Computed values

PET-MAD-S 1.6 (machine-learned potential) gives NaLi3Ga4S8 (P-4) an elastic Debye temperature of 312.1 K.
GGA-PBEsol gives TaSiC2 (R3m) an elastic Debye temperature of 492.0 K.
MACE-MPA-0 (machine-learned potential) predicts that ordered Al0.5Sc0.25Ga0.25N (Cm) has an elastic Debye temperature of 772.2 K.
DFT-LDA gives Li2KAgF4 (I-4) (remark: doubtful: it relaxed to a cell whose proportions differ from the given one's by over 8%) an elastic Debye temperature of 289.1 K.